Simulation summary

compound, method, remark, exchange diffusion barrier with a surface atom [eV]
isolated Ru adatom on Ru-doped Cu(100) (25% substitution in the first layer), RPBE, not checked against measurements; the slab's magnetism may be an artefact; the added element's arrangement is assumed, 0.372